{"compound": "bare Ta(110)", "system": "surface Ta atom (bonded to H and 10 Ta, and to Br of the adsorbate; 0.1 Å above the adsorbate-free surface's top heavy atom) beside reacted HBr (split into Br (on Ta) and H (on Ta)), coverage 0.81 per nm²", "method": "r²SCAN+rVV10", "remark": "other products may be lower", "r(Ta-H) [Å]": 2.03, "minimum Ta–Ta bond length [Å]": 2.81, "d_max(Ta–Ta) [Å]": 3.31, "d(Ta–Br_ads) [Å]": 2.94}
{"compound": "AlI3(ads) on (Al,Sc)-terminated Al3Sc(111) with Cl preadsorbed at 8.6 nm⁻²", "system": "supercell area of 1.16 nm²", "method": "optB88-vdW//rev-vdW-DF2", "remark": "the same calculation in rev-vdW-DF2 missed its lab check on clean surfaces", "adsorption energy ΔE_ads (exothermic negative) [eV]": -0.88}
{"compound": "the gas-phase ligand exchange Si(CH2CH3)3(CH3) + Zn(C2H5)2 → Si(CH2CH3)4 + Zn(C2H5)(CH3)", "method": "PW6B95-D3(BJ)//ωB97X-D3(BJ)", "remark": "not checked against measurements", "H(products) − H(reactants) at 298 K [kJ mol⁻¹]": -9.7}
{"compound": "Au(111)/Al0.67Sc0.33N(0001)/Pt(111) capacitor, listed top to bottom, with wurtzite Al0.67Sc0.33N, short-circuited", "system": "8 cation planes thick, ordered alloy with zigzag chains of the rarer cation, fcc Pt and fcc Au strained to fit the film, abrupt single-domain model, at the top electrode", "method": "PBEsol with a finer k-mesh on r²SCAN+rVV10 geometries", "remark": "the same calculation in r2SCAN+rVV10 missed its lab check; includes any change in the interface's bonding", "change in electron Schottky barrier height on polarization reversal (P away from minus toward the electrode) [eV]": 0.77}
{"compound": "amorphous ternary oxide containing gallium and zinc in a mole ratio of 1 to 1", "system": "Ga atom (bonded to 4 O; 3.63 Å from the defect) at an O vacancy holding two H (charge 0; as two H on metals; the missing O was bonded to 2 Ga and 1 Zn; nearest metals Ga at 1.7 Å, Ga at 2.9 Å, Ga at 3.1 Å, Zn at 3.6 Å and Ga at 3.7 Å)", "method": "HSE06 on r²SCAN geometries", "remark": "such values missed their lab check; a learned potential made the glass; includes a lasting rearrangement of the glass", "⁷¹Ga QCC (C_Q) [MHz]": 9.1}
{"compound": "hydroxylated wurtzite ZnO(10-10), with 3.0 terminal OH, 3.0 bridging OH and 3.0 H2O per nm²", "system": "C atom (in C8H25HfN4; bonded to 3 H and N; one of 8 alike) of reacted Hf(NMe2)4 (turned into C8H25HfN4 (with H from the slab, on O)), coverage 0.75 per nm²", "method": "r²SCAN on r²SCAN+rVV10 geometries", "remark": "other products may be lower", "ground-state partial charge on C from Bader analysis [e]": 0.42, "Bader charge of C with the core hole (hole charge included) [e]": -0.73, "adsorbate Bader electron gain in the core-hole state (overstates charge transfer)": 0.11, "range of initial-state C 1s core-level shifts among like atoms (max − min) [eV]": 0.54}
{"compound": "α-Al2O3", "system": "Ca_Al-Hf_Al associate, charge -2, atom: Hf with 6 O at 2.03 to 2.20 Å and 1 Al at 2.57 Å, part of the defect", "method": "PBEsol ΔSCF on r²SCAN geometries", "remark": "such values missed their lab check, which had only other elements; the frozen core may make Hf's shifts 10 to 20% too large", "Hf 4f binding energy minus that of hafnium substituting for aluminum in charge state +1 [eV]": -3.51}
{"compound": "reaction MoCp(CO)2(NO)* → Mo(CO)2(NO)* + (Cp)* on Mo(110) precovered with 11.4 O per nm²", "system": "supercell area of 1.75 nm²", "method": "RPBE//rev-vdW-DF2", "remark": "the layer rearranges into a higher form than its reference, and a lower one may exist; the layer has a lower arrangement that the search missed", "ETS − EIS, with the adsorbed reactant as initial state [eV]": 3.51}